Computed values

Within r2SCAN+rVV10, corrected for spin-orbit coupling, caesium silver bismuth bromide in #225 is found to have an enthalpy of formation of -1.3 eV per atom. CdI2-type hafnium(IV) telluride was studied in vdW-DF3-opt2, where its enthalpy of formation equals -0.8 eV per atom. Within vdW-DF3-opt2, MoPt in #51 is found to have an enthalpy of formation of -0.3 eV per atom. Within PBE, Li2SO4·H2O in #4 is found to have an enthalpy of formation of -1.6 eV per atom. Experimentally, it has a formation enthalpy of -414.8 kcal/mol for Li2SO4(H2O) (298 K). Within B3LYP, magnesium thioindate in #74 is found to have an enthalpy of formation of -1.0 eV per atom. Within r2SCAN+D3, mixed-valence perovskite CsAuI3 is found to have an enthalpy of formation of -0.8 eV per atom. lanthanum oxysulphate in #15 was studied in optB86b-vdW, where its enthalpy of formation equals -2.9 eV per atom. Within LAK, orthorhombic barium dibromide in #62 is found to have an enthalpy of formation of -2.5 eV per atom. In experiments on it, the formation enthalpy is -757.3 kJ/mol (298 K). Within PBEsol, α-BeCl2 in Ibam is found to have an enthalpy of formation of -1.5 eV per atom. In experiments on BeCl2 (Ibam), the formation enthalpy is -494 kJ/mol, or -1.71 eV/atom (SiS2 type). barium magnesium tetrafluoride in #36 was studied in MS2, where its enthalpy of formation equals -3.7 eV per atom. trithorium tetranitride in #166 was studied in PET-MAD (a learned potential that was trained on r2SCAN), at its own relaxed structure and not DFT's, where its enthalpy of formation equals -1.8 eV per atom. Measurements on Th3N4 (R-3m) find a formation enthalpy of -1300 kJ/mol, or -1.93 eV/atom (298 K). Within HSE06, natrotantite (Na2Ta4O11) is found to have an enthalpy of formation of -2.8 eV per atom.